{"compound": "AlBeCdCuTe4", "space_group": "#82", "system": "(121) face", "method": "r²SCAN+rVV10", "surface energy [J/m2]": 0.62}
{"compound": "CuRb3Si4", "space_group": "#59", "system": "(100) face", "method": "r²SCAN", "surface energy [J/m2]": 0.38}
{"compound": "N8O24PaRuSr16Ta6", "space_group": "#1", "method": "HSE", "calculated band gap [eV]": 1.66}
{"compound": "CsO2Sc", "space_group": "#194", "method": "r²SCAN+rVV10", "energy of formation [eV/atom]": -2.89}
{"compound": "Cu3Zr11N16", "space_group": "P-3m1", "method": "a learned potential, on a structure that the potential relaxed and DFT didn't", "volume by a learned potential, on a structure that it relaxed and DFT didn't [Å³ per atom]": 13.59, "formation energy by a learned potential, on a structure that it relaxed and DFT didn't [eV per atom]": -1.294, "energy above rivals by a learned potential, on a structure that it relaxed and DFT didn't [meV per atom]": 157}
{"compound": "CuGaS3SeSn", "space_group": "#12", "method": "HSE", "calculated least direct gap [eV]": 1.53, "calculated band gap with spin-orbit coupling [eV]": 1.36, "density [g/cm³]": 5.03, "energy above competing phases [meV/atom]": 84}
{"compound": "Ta4FeSiB2", "space_group": "I4/mcm", "method": "r²SCAN", "volume [Å³/atom]": 13.1}
{"compound": "O6Sn2Ti", "space_group": "#60", "method": "r²SCAN", "density [g/cm³]": 6.23, "energy above competing phases [meV/atom]": 20, "cohesive energy [eV/atom]": 5.47}
{"compound": "ordered Sn0.25Ge0.5Si0.25", "space_group": "#122", "method": "an optimally tuned hybrid (PBE-based)", "tuned share of exact exchange at short range [%]": 22.9, "spread of the Wannier function that it's tuned on [Å²]": 5.19}
{"compound": "Ag6As6GdO24RbSr4", "space_group": "#2", "method": "HSE", "calculated least direct gap [eV]": 3.26}
{"compound": "AuC2V3", "space_group": "#166", "method": "r²SCAN", "density [g/cm³]": 9.18, "energy above competing phases [meV/atom]": 26, "cohesive energy [eV/atom]": 5.95, "states at Fermi level [per eV per atom]": 0.44}
{"compound": "BiIMg2", "space_group": "#122", "method": "HSE06 with spin-orbit coupling", "excess of the least direct gap over the band gap by HSE06 with spin-orbit coupling [eV]": 0.05, "narrowing of HSE06's band gap by spin-orbit coupling [eV]": 0.37}
{"compound": "AlC2Zr4", "space_group": "#194", "method": "r²SCAN", "shear modulus [GPa]": 77, "Young's modulus [GPa]": 192}
{"compound": "AgMg2RhSb2", "space_group": "#122", "method": "r²SCAN+rVV10", "energy of formation [eV/atom]": -0.41}
{"compound": "beta-O5PV", "space_group": "#62", "method": "r²SCAN", "shear modulus [GPa]": 38, "Young's modulus [GPa]": 90}
{"compound": "Au3LaO6", "space_group": "#15", "method": "r²SCAN", "energy of formation [eV/atom]": -1.10}
{"compound": "AsTl", "space_group": "#129", "method": "r²SCAN+rVV10", "density [g/cm³]": 9.27, "energy above competing phases [meV/atom]": 279, "cohesive energy [eV/atom]": 2.45, "states at Fermi level [per eV per atom]": 0.32}
{"compound": "AsGa2KS2", "space_group": "#115", "method": "r²SCAN+rVV10", "binding energy of a hydrogen-like donor [meV]": 35.6, "orbital radius of a hydrogen-like donor [Å]": 19.8, "static permittivity that screens a point charge": 10.2}
{"compound": "CrO6Ti2", "space_group": "#136", "method": "r²SCAN", "remark": "the magnetic order is undecided", "net moment [μB/atom]": 0.22}
{"compound": "Ti3P-type SiTa3", "system": "isolated Hf solute atom", "method": "r²SCAN", "heat of solution of Hf on Si's site [eV]": 3.14, "heat of solution of Hf on Si's site at saturation [eV]": 3.45, "change of volume by one atom of Hf on Si's site [Å³]": 10.3, "binding energy of Hf on Si's site with a vacancy [eV]": 0.54}
{"compound": "Al6NiPt3", "space_group": "#156", "system": "(01-11) face, NM calculation", "method": "r²SCAN", "surface energy [J/m2]": 1.58}
{"compound": "Ca2IP", "space_group": "#166", "method": "HSE", "calculated least direct gap [eV]": 2.76, "calculated band gap with spin-orbit coupling [eV]": 2.41, "density [g/cm³]": 3.31, "energy above competing phases [meV/atom]": -54}
{"compound": "CuAlP4", "space_group": "P41", "method": "r²SCAN+rVV10", "energy of formation [eV/atom]": -0.32}
{"compound": "CMgO3", "space_group": "#62", "system": "(100) face", "method": "band alignment in G0W0 (on r²SCAN's bands)", "ionisation energy by G0W0 at the most stable face [eV]": 9.55, "electron affinity by G0W0 at the most stable face [eV]": 0.94}
{"compound": "BeHgO2", "space_group": "#4", "system": "(001) face, against: Si", "method": "HSE06, as a correction to r²SCAN+rVV10", "ionisation energy by HSE06 [eV]": 7.60, "electron affinity by HSE06 [eV]": 5.19}
{"compound": "Cu2O7Ti3", "space_group": "#2", "method": "r²SCAN+U", "shear modulus [GPa]": 47, "Young's modulus [GPa]": 128}
{"compound": "Al2CaSi2", "space_group": "#164", "method": "r²SCAN", "energy of formation [eV/atom]": -0.36}
{"compound": "Li3SbSe4", "space_group": "#33", "method": "r²SCAN+rVV10", "energy of formation [eV/atom]": -0.85}
{"compound": "BiNaO3", "space_group": "#70", "system": "NM calculation", "method": "r²SCAN+rVV10", "density [g/cm³]": 6.37, "cohesive energy [eV/atom]": 3.70, "experiment": "BiNaO3 (R-3): density = 6.5 g/cm³ (given as relative density)"}
{"compound": "Sr6Sn2O", "space_group": "P21/c", "method": "r²SCAN", "density [g/cm³]": 4.38, "energy above competing phases [meV/atom]": 68, "cohesive energy [eV/atom]": 3.35}
{"compound": "Be2O7SiY2", "space_group": "#113", "system": "(201) face", "method": "r²SCAN", "surface energy [J/m2]": 1.46}
{"compound": "Al2CuRh", "space_group": "#67", "method": "r²SCAN+rVV10", "density [g/cm³]": 6.99, "energy above competing phases [meV/atom]": -39, "cohesive energy [eV/atom]": 5.10, "states at Fermi level [per eV per atom]": 0.08}